AlN (space group P63mc), ordered alloy with Ga on 1 of 6 Al sites, wurtzite structure, neutral Al5GaN6 cell of symmetry P31m, in shear on (10-10) along [-12-10], other stresses relaxed
functional: r2SCAN
Al-N bond length (most elongated bond of this type) under a shear strain of 17.5%: 1.933 Å
Al-N bond length (most elongated bond of this type) under a shear strain of 21%: 1.939 Å
Al-N bond length (most elongated bond of this type) under a shear strain of 24.5%: 1.943 Å
Al-N bond length (most elongated bond of this type) under a shear strain of 26.2%: 1.945 Å
Al-N bond length (most elongated bond of this type) under a shear strain of 28%: 1.946 Å